DFT results

formula & space group & theory & result \\
\hline
Sr3ZnGa2 & Cmmm & r2SCAN & DOS(EF) 0.59 per eV per atom \\
TaZr2Mg & Cmmm & r2SCAN & DOS at the Fermi level (SOC included) 0.77 per eV per atom; cohesive energy with SOC 5.02 eV/atom \\
Pt2Rh4Mg2B & I4/mmm & r2SCAN & incompressibility 203 GPa \\
C28H22N2O18Sm2 & P-1 & r²SCAN+rVV10 & mean N Bader volume 11.8 Å3; mean H Bader volume 4.4 Å3; mean Sm Bader volume 14.5 Å3; mean C Bader volume 9.2 Å3; mean O Bader volume 15.4 Å3 \\
GaMn6CrN2 & P4/mmm & r2SCAN & Fermi-level DOS projected onto Cr 3d orbitals (per eV per Cr atom) 0.17; Fermi-level DOS projected onto Mn 3d orbitals (per eV per Mn atom) 0.37; Fermi-level DOS projected onto Ga 4s orbitals (per eV per Ga atom) 0.024; Fermi-level DOS projected onto Ga 4p orbitals (per eV per Ga atom) 0.35; Fermi-level DOS projected onto N 2p orbitals (per eV per N atom) 0.056 \\
Pd2CaF8 & C2/m & r2SCAN & dE_g/dP -10.9 meV/GPa; theoretical bandgap volume deformation potential αV 0.45 eV; theoretical direct band gap deformation potential ∂Eg,dir/∂ln V 0.41 eV; logarithmic derivative of the magnetic moment with respect to volume 0.36; bulk modulus 41.4 GPa \\
Nb2Te6I & P2_1/c & r²SCAN with spin–orbit coupling & spin splitting of the valence band 0.00 meV; k-linear spin-splitting coefficient of the valence band 0.00 eV Å; spin-orbit-induced spin splitting in the conduction band 0.00 meV; linear spin-splitting coefficient of the conduction band 0.00 eV Å \\
RhNi2I6 & C2/m & r²SCAN+U+rVV10 & net magnetization 0.00 Bohr magnetons per atom \\
SnCa2O2S2 & C2/m & r2SCAN & mean Ca Bader volume 13.1 Å3; mean Sn Bader volume 12.4 Å3; mean O Bader volume 14.3 Å3; mean S Bader volume 29.8 Å3 \\
Ag3ZrSc4 & P4/mmm & r2SCAN & bulk modulus 77.3 GPa \\
RhCo3Ca6O12 & P-1 & HSE06 & largest sphere-integrated Co moment magnitude 2.52 μB; largest sphere-integrated Rh moment magnitude 0.86 μB; largest sphere-integrated O moment magnitude 0.10 μB \\
Ir2VTiCa & I-4m2 & r2SCAN & absorption cross section per unit volume of a small sphere in water from 400 to 700 nm 14 μm²/μm³; absorption cross section per unit volume of a small sphere in water from 700 to 1350 nm 6.7 μm²/μm³ \\